* InAlP2 (P-4m2), Li on Al's site: r2SCAN meta-GGA (remark: this charge state isn't settled) d_NN(Li–P) at q = +2 2.58 angstrom, magnitude of the Li displacement from its lattice site for defect charge +2 2.66 angstrom, d_NN(Li–P) at q = -1 2.40 angstrom, magnitude of the Li displacement from its lattice site for defect charge -1 0.07 angstrom, d_NN(Li–P) at q = -2 2.41 angstrom, magnitude of the Li displacement from its lattice site for defect charge -2 0.01 angstrom